DFT results

transition-state theory on rev-vdW-DF2//r2SCAN+rVV10 run on clean C54-TiSi2(001), MoCl5 adsorbed on a full inhibitor layer of butylphosphonic acid (bound by BuPO3H2 → PC4H10O3* + H*; 3.8 per nm²), 1.57 nm² cell (remark: not checked against measurements; each molecule is taken to wait as the bound ion; the adsorbed precursor is ionized, so this holds only at about one per cell; the slab has a lower form; with estimated vibrations) finished: Arrhenius activation energy of molecular desorption (400 °C) = 1.52 eV, log10 of the rate constant of molecular desorption in s⁻¹ (250 °C) = 2.2, log10 of the rate constant of molecular desorption in s⁻¹ (400 °C) = 5.5, log10 of the rate constant of molecular desorption in s⁻¹ (550 °C) = 7.5
r2SCAN molecular dynamics run on bare α-quartz SiO2(0001), closed by siloxane bridges, recoil ejection of Si from the surface, kick along the outward normal to the Si atom, which has 4 Si-O bonds to the surface and lies 0.63 Å below the highest atom, 1.44 nm² cell at 0 K, one trajectory after a recoil of 26.31 eV finished: rise of the Si (at 37.79 fs) = 3.56 Å, rise of the Si (at 48.19 fs) = 4.09 Å, rise of the Si (at 58.22 fs) = 4.53 Å, rise of the Si (at 71.94 fs) = 5.06 Å, rise of the Si (at 84.36 fs) = 5.50 Å
r2SCAN ΔSCF run on monoclinic ZrO2 (P21/c), vacancy of O next to a vacancy of Zr, charge -2, on the O site with 3 Zr at 2.05 to 2.16 Å, atom: O with 2 Zr at 1.94 to 2.02 Å, 2.1 Å from the defect (remark: such values missed their lab check) finished: core-level O 1s binding-energy shift (relative to the same site in the perfect crystal) = -1.22 eV, core-level O 1s binding-energy shift (relative to the mean over O's sites in the perfect crystal) = -1.44 eV, initial-state part of the O 1s shift (relative to the same site in the perfect crystal) = -1.10 eV, final-state (screening) part of the O 1s shift (relative to the same site in the perfect crystal) = -0.12 eV
HSE06 ΔSCF on r2SCAN+rVV10 geometries run on β-Si3N4(0001) surface with 6.0 NH2 and 6.0 NH groups per nm², surface N atom (bonded to Si, and to Mo of the adsorbate; accepting an H bond from N; level with the adsorbate-free surface's top heavy atom) beside the adsorbed product of the step N-MoF5* + N2H4 → N-MoF4(NHNH2)* + HF (earlier: MoF6 binds at N-H and loses F as HF), coverage 0.67 per nm² (remark: its lab check passed, but had no case like this; the product may have lower forms) finished: core-level N 1s binding energy (from the vacuum level of the adsorbate-free surface, calibrated to one measured line) = 400.83 eV, core-level N 1s binding-energy shift (relative to the substrate's own line) = 0.40 eV
PBE0-D3(BJ)//ωB97X-D3(BJ) run on the gas-phase dissociation ZrCl2(OtBu) → ZrCl(OtBu) + Cl (remark: not checked against measurements; a ground state's spin is unsure) finished: bond dissociation energy at 0 K = 5.34 eV
RPBE//rev-vdW-DF2 run on the reaction cyclo[CCCHCHCHCH]* + O* → cyclo[CCCCHCHCH]* + OH* on Ir(211) (remark: not checked against measurements) finished: reaction energy (each species adsorbed separately) = 0.09 eV
rev-vdW-DF2 run on the reaction Al(CH3)Cl2* → Al(CH3)Cl* + Cl* on Al-terminated γ-TiAl(110) finished: Al-Cl distance in the transition state (breaking bond) = 3.21 Å, magnitude of the transition state's imaginary frequency (rigid slab) = 63 cm-1, net Bader charge on the adsorbate in the transition state = -1.33 e, zero-point correction to the forward barrier = -0.01 eV
ωB97M-V//ωB97X-D3(BJ) run on gaseous Mg(SH)2, name: bis(sulfanyl)magnesium finished: S 3p share of the orbital emptied by vertical ionization = 98 %, root-mean-square radius of the orbital emptied by vertical ionization = 1.6 Å
r²SCAN run on indium-doped wurtzite GaN (33.3% of cation sites), (0001) film at -1% biaxial strain, one quasi-random Ga32In16N48 cell, uniform polarization reversal through the layered hexagonal structure (remark: the same calculation in r2SCAN+rVV10 missed its lab check; real films switch at far lower fields) finished: intrinsic coercive field from the path's steepest slope (forward) = 44.1 MV/cm, intrinsic coercive field from the path's steepest slope (backward) = 44.1 MV/cm
ωB97M-V//PBE0-D3(BJ) run on the gas-phase reaction TaFCl4 → TaFCl3 + Cl finished: bond dissociation enthalpy at 298 K = 363.3 kJ/mol, Gibbs energy of reaction at 298 K and 1 bar = 317 kJ/mol, Gibbs energy of reaction at 500 K and 1 bar = 286 kJ/mol, Gibbs energy of reaction at 700 K and 1 bar = 255 kJ/mol
LAK on r2SCAN geometries run on amorphous oxide of In and Zn in the atomic ratio 1:5, O vacancy (charge +1; the missing O was bonded to 3 In; nearest metals In at 2.0 Å, In at 2.0 Å, In at 2.2 Å, Zn at 3.2 Å and Zn at 3.2 Å) (remark: not checked against measurements; a learned potential made the glass; it may ionize in a larger cell; this form is never the stable one in HSE06) finished: standard deviation of the whole ESR pattern from In, Ga and H hyperfine splittings = 237.9 mT, standard deviation of the whole ESR pattern from In, Ga and H hyperfine splittings (without the nucleus that adds most) = 40.8 mT, participation ratio of the spin (as a share of a cell of about 150 atoms) = 0.079
r²SCAN run on GaAs, P_i center, in the lowest form on its migration path (remark: this method missed its lab check) finished: lowest principal value of the elastic dipole (positive if it expands the crystal) (charge -1, Fermi level at the valence band top) = 7.1 eV, middle principal value of the elastic dipole (positive if it expands the crystal) (charge -1, Fermi level at the valence band top) = 10.1 eV, highest principal value of the elastic dipole (positive if it expands the crystal) (charge -1, Fermi level at the valence band top) = 16.7 eV